Calculated properties

MgCdPt3Si (space group R3m) / DFT (PBEsol) / formation energy: -0.67 eV/atom
monoclinic SrCaPd2Al4Si2 (space group C2), (100) biaxial strain, ε = +2.4% / r²SCAN+rVV10+SOC / calculated band gap: 0.00 eV